DFT results

| Compound | Space group | Method | Magnetic moment [μB/atom] |
|---|---|---|---|
| trigonal calcium magnesium phosphide (CaMg₅P₄) | P-3m1 | HSE06 | 0.00 |